Computed values

When Gd2Ti2O5Te2 in I4/mmm is calculated with r2SCAN+rVV10, the mean Bader charge (Gd) is 1.89 e, the mean Bader charge (Ti) is 2.28 e, the mean Bader charge (O) is -1.25 e and the mean Bader charge (Te) is -1.04 e.
When Nb2RuZn3 in No. 194 is calculated with r2SCAN meta-GGA, the mean Bader charge (Nb) is 0.87 e, the mean Bader charge (Ru) is -1.12 e and the mean Bader charge (Zn) is -0.21 e.
When PdCuAu in I4mm is calculated with r2SCAN meta-GGA, the mean Bader charge (Pd) is -0.12 e, the mean Bader charge (Cu) is 0.33 e and the mean Bader charge (Au) is -0.21 e.
When Ag8InGa4 in No. 12 is calculated with r2SCAN meta-GGA, the mean Bader charge (Ag) is -0.12 e, the mean Bader charge (In) is 0.32 e and the mean Bader charge (Ga) is 0.17 e.
When SrBOF3 in P21/c is calculated with r2SCAN meta-GGA, the mean Bader charge (Sr) is 1.75 e, the mean Bader charge (B) is 2.48 e, the mean Bader charge (O) is -1.64 e and the mean Bader charge (F) is -0.86 e.
We ran r2SCAN meta-GGA on Ca2BiPdO6 in No. 14 and found that its mean Bader charge (Ca) is 1.61 e, its mean Bader charge (Bi) is 2.33 e, its mean Bader charge (Pd) is 1.42 e and its mean Bader charge (O) is -1.16 e.
When barium tetragermanate-type BaSi4O9 in No. 150 is calculated with r2SCAN meta-GGA, the mean Bader charge (Ba) is 1.70 e, the mean Bader charge (Si) is 3.33 e and the mean Bader charge (O) is -1.67 e.
When CrNb3Se6 in No. 1 is calculated with r2SCAN meta-GGA, the mean Bader charge (Cr) is 1.20 e, the mean Bader charge (Nb) is 1.40 e and the mean Bader charge (Se) is -0.90 e.
When MgInGa in No. 189 is calculated with r2SCAN meta-GGA, the mean Bader charge (Mg) is 1.50 e, the mean Bader charge (In) is -0.15 e and the mean Bader charge (Ga) is -1.35 e.
When Ti2Co5AlB2 in No. 127 is calculated with r2SCAN meta-GGA, the mean Bader charge (Ti) is 1.51 e, the mean Bader charge (Co) is -0.77 e, the mean Bader charge (Al) is 1.89 e and the mean Bader charge (B) is -0.53 e.
We ran r2SCAN meta-GGA on Ba(SCN)Cl in No. 11 and found that its mean Bader charge (Ba) is 1.63 e, its mean Bader charge (C) is 0.55 e, its mean Bader charge (N) is -1.46 e, its mean Bader charge (S) is 0.09 e and its mean Bader charge (Cl) is -0.81 e.
When Mg11Ir4In9 in Cmmm is calculated with r2SCAN meta-GGA, the mean Bader charge (Mg) is 1.54 e, the mean Bader charge (Ir) is -2.25 e and the mean Bader charge (In) is -0.88 e.
We ran r2SCAN meta-GGA on BaLaMg2 in No. 25 and found that its mean Bader charge (Ba) is 0.77 e, its mean Bader charge (La) is 0.67 e and its mean Bader charge (Mg) is -0.72 e.
When AgSbF4 in No. 109 is calculated with r2SCAN meta-GGA, the mean Bader charge (Ag) is 0.71 e, the mean Bader charge (Sb) is 2.32 e and the mean Bader charge (F) is -0.76 e.
We ran r2SCAN+rVV10 on CH6BeBr3P in No. 7 and found that its mean Bader charge (Be) is 1.69 e, its mean Bader charge (C) is -0.77 e, its mean Bader charge (P) is 2.67 e, its mean Bader charge (H) is -0.19 e and its mean Bader charge (Br) is -0.82 e.
We ran r2SCAN meta-GGA on Zr3InS in No. 12 and found that its mean Bader charge (Zr) is 0.97 e, its mean Bader charge (In) is -1.24 e and its mean Bader charge (S) is -1.66 e.